Calculated properties

Mn1 Ta2 V1 (P2/m), -2% isotropic strain within the (001) plane by DFT (LDA) → near-Fermi-level density of states (DOS, window half-width ≈ 0.2 eV) 0.902 states/eV per atom, ⟨vF⟩ 3.971 10⁵ m/s, ⟨σ∥⟩ (tension positive) -5.768 GPa
Bi1 Cd2 Cl1 (R3m) by RPBE → near-Fermi-level density of states (DOS, window half-width ≈ 0.2 eV) 0.185 states/eV per atom, ⟨vF⟩ 2.977 10⁵ m/s
Ag1 Cu1 Pt1 (P3m1) by DFT-PBEsol → near-Fermi-level density of states (DOS, window half-width ≈ 0.2 eV) 0.361 states/eV per atom, ⟨vF⟩ 8.479 10⁵ m/s
Al1 As2 B1 (P-3m1) by optB88-vdW → near-Fermi-level density of states (DOS, window half-width ≈ 0.2 eV) 0.398 states/eV per atom, ⟨vF⟩ 8.494 10⁵ m/s
face-centered cubic ruthenium metal, at p = 4 GPa by DFT (r2SCAN) → near-Fermi-level density of states (DOS, window half-width ≈ 0.2 eV) 1.035 states/eV per atom, enthalpy difference with respect to the hcp phase 130.8 meV per atom
chromium niobate (Cmmm) by DFT-PBEsol → near-Fermi-level density of states (DOS, window half-width ≈ 0.2 eV) 0.195 states/eV per atom, spin polarization around the Fermi energy 83.49 %, largest atomic spin magnetic moment 2.677 μ_B
As1 Ga2 In1 Sb2 (I-4m2), +3% [001]/[110] shear strain by DFT-PBEsol → near-Fermi-level density of states (DOS, window half-width ≈ 0.2 eV) 0.385 states/eV per atom, shear stress component 0.647 GPa
O5 Ti1 W1 (Amm2), -1.2% isotropic strain within the (001) plane by DFT-PBE (remark: doubtful) → near-Fermi-level density of states (DOS, window half-width ≈ 0.2 eV) 0.083 states/eV per atom
Ni3Al4 (C2/m), -2.4% uniaxial strain along [100] by DFT-PBE → near-Fermi-level density of states (DOS, window half-width ≈ 0.2 eV) 0.483 states/eV per atom
O6 Ru1 Sn1 Sr2 (I4/m) by DFT-PBEsol → near-Fermi-level density of states (DOS, window half-width ≈ 0.2 eV) 0.495 states/eV per atom, spin polarization around the Fermi energy -99.57 %, largest atomic spin magnetic moment 1.376 μ_B
Co1 Cu1 Ni2 (R3m), [11-20] axis strained uniaxially by -2.4% by DFT-PBE → near-Fermi-level density of states (DOS, window half-width ≈ 0.2 eV) 1.083 states/eV per atom, ⟨vF⟩ 2.854 10⁵ m/s, spin polarization around the Fermi energy -66.11 %, largest atomic spin magnetic moment 1.662 μ_B, total energy per atom referenced to zero strain 5.425 meV per atom, applied uniaxial stress (σ > 0 for tension) -6.698 GPa
copper (Fm-3m), at p = 2.5 GPa by DFT (LDA) → near-Fermi-level density of states (DOS, window half-width ≈ 0.2 eV) 0.283 states/eV per atom, ⟨vF⟩ 11.36 10⁵ m/s
MnFe (P4/mmm), -1.5% biaxial strain in the (100) plane by DFT (LDA) (remark: doubtful) → near-Fermi-level density of states (DOS, window half-width ≈ 0.2 eV) 1.399 states/eV per atom, ⟨vF⟩ 3.394 10⁵ m/s, total energy per atom referenced to zero strain 10.21 meV per atom, ⟨σ∥⟩ (tension positive) -11.60 GPa
Ag2 Cu3 Ni1 Sn2 (R3m) by AM05 → near-Fermi-level density of states (DOS, window half-width ≈ 0.2 eV) 0.349 states/eV per atom
Cr1 N2 Ti1 (P4/mmm) by DFT (LDA) → near-Fermi-level density of states (DOS, window half-width ≈ 0.2 eV) 0.495 states/eV per atom, ⟨vF⟩ 4.185 10⁵ m/s, spin polarization around the Fermi energy 17.16 %, largest atomic spin magnetic moment 2.172 μ_B
Al2 Cu1 Rh1 (P4mm) by DFT-PBE → near-Fermi-level density of states (DOS, window half-width ≈ 0.2 eV) 0.439 states/eV per atom, ⟨vF⟩ 4.789 10⁵ m/s